{"compound": "diffusion of the pair of substitutional Ti and a vacancy on Al sites along the (211) twin boundary in θ-CuAl2", "method": "DFT-PBEsol", "remark": "not checked against measurements", "segregation energy of the defect from the CuAl₂ lattice interior (negative = trapped at the boundary) [eV]": -0.30}